CuSbTe2O8 (Pm) was studied in GGA-PBEsol (remark: doubtful), where its β (conventional cell) equals 100.0 degrees and its ⟨d⟩ from the Te site to its 4 NNs equals 1.892 Å.